optB88-vdW run on tetragonal Ag2GaSnSe4 (I-4), neutral vacant Ag site (VAg) (site 2 of 2), 40-atom simulation cell finished: D(E) averaged from about 0.4 eV below to about 0.4 eV above E_F = 0.212 states/eV per atom
r²SCAN run on monoclinic SrRuCuO5 (C2/c), neutral vacant Sr site (VSr), supercell size: 32 atoms, reference: pure elements finished: ΔE_f = 8.14 eV
HSE03+SOC run on tetragonal IrRhGe4 (I41/amd) finished: D(E) averaged from about 0.4 eV below to about 0.4 eV above E_F = 0.347 states/eV per atom
BEEF-vdW run on tetragonal Cu2InBSe4 (I-4), Br atom occupying a Se lattice site (BrSe), 1/20 substitution (remark: doubtful: the moment doesn't fit the electron count, so bands are partly filled on this k-mesh) finished: total spin magnetic moment of the cell = 0.793 μ_B, maximum atom-resolved spin moment = 0.210 μ_B
r2SCAN+SOC run on tetragonal LuCo2Ge2 (I4/mmm), Ga atom occupying a Ge lattice site (GaGe), 1/10 substitution finished: substitutional energy = 0.30 eV
TPSSh run on rhombohedral SrLa2ZrO6 (R3), Ti atom occupying a Zr lattice site (TiZr), 1/4 substitution finished: calculated width of the largest electronic gap close to E_F = 4.713 eV, calculated HOMO-LUMO energy gap ΔE_HL = 4.713 eV
EAM (force field) run on rhombohedral CuAl4 (R-3m) finished: cell volume per atom = 14.8 Å3/atom
LDA+U run on orthorhombic KMnO4 (permanganate of potash) (Pnma) finished: calculated E_g = 2.29 eV
HSE06 run on trigonal LaCu2P2(10-11) slab (P-3m1), 12.1 Å thick film finished: D(E) averaged from about 0.2 eV below to about 0.2 eV above E_F = 0.515 states/eV per atom
r²SCAN run on tetragonal Ca6LaTe8 (I4/mmm), neutral Te interstitial (Te_{i}), 30-atom simulation cell finished: largest displacement magnitude among host-lattice atoms = 0.137 angstrom
r²SCAN run on orthorhombic CaMg3O4 (Pmmm), F atom occupying an O lattice site (FO) (site 2 of 3), 1/16 substitution finished: calculated width of the largest electronic gap close to E_F = 4.389 eV, calculated HOMO-LUMO energy gap ΔE_HL = 0.000 eV
TPSS run on monoclinic InB5P3As3 (Cm), neutral vacant B site (VB) (site 2 of 5), supercell size: 36 atoms, reference: pure elements (remark: doubtful: it includes the strain energy of another functional's geometry) finished: ΔE_f = -0.30 eV
PBEsol run on tetragonal Ti5Fe4Ga(101) slab (P4/mmm), 8.6 Å thick film finished: surface energy = 2.81 J/m^2
r2SCAN+D3(BJ) run on InGa3TeSe3 (P3m1) finished: a = 3.901 angstrom, lattice constant c = 16.55 angstrom
rev-vdW-DF2 run on orthorhombic Ir2Ni(001) slab (Immm), 11.7 Å thick film (remark: doubtful: it includes the strain energy of another functional's geometry) finished: surface energy = 3.68 J/m^2
HSE06 run on monoclinic YBiO4(010) slab (C2/c), 5.5 Å thick film finished: conduction band minimum below the vacuum level = 5.03 eV
HSEsol run on NpTe (Pm-3m), (110) surface, 7.8 Å film (remark: doubtful: this k-mesh is coarse for a metal) finished: work function Φ = 2.93 eV
PBEsol run on monoclinic Na6CdGe2 (C2/m), neutral Na on the Cd site (NaCd), supercell size: 36 atoms, reference: pure elements finished: ΔE_f = 0.68 eV
MACE-MPA-0+D3(BJ) (machine-learned potential) run on rhombohedral HfSHBr (R3m), nanosheet, 1 monolayer finished: ΔH_f = -1.34 eV atom⁻¹
LDA run on trigonal Ga3Al3P4As2 (P3m1), neutral vacant P site (VP) (site 1 of 4), 48-atom simulation cell (remark: doubtful) finished: total spin magnetic moment of the cell = 0.201 μ_B, maximum atom-resolved spin moment = 0.018 μ_B
PBEsol+DMFT run on Nb2B (Pnnm) finished: calculated E_g = 0.00 eV
MACE-MPA-0 (machine-learned potential) run on tetragonal LaAg8Zn4 (I4/mmm) finished: ΔH_f = -0.17 eV atom⁻¹
r²SCAN run on tetragonal MgAg2TiS4(100) slab (I-4), 8.5 Å thick film finished: calculated min. direct gap = 1.367 eV
PBEsol+DMFT run on monoclinic Cr3FeCo8 (Cm) finished: maximum dynamically screened moment of a d shell in the paramagnetic state = 0.377 μ_B, maximum instantaneous local moment of a d shell = 2.042 μ_B, quasiparticle mass enhancement = 1.490